* titanium mercury lead boride Ti$_{10}$Hg$_{2}$PbB$_{16}$ (P3m1): DFT-PBEsol density 6.97 g/cm³, energy above competing phases 15 meV/atom, states at Fermi level 0.22 per eV per atom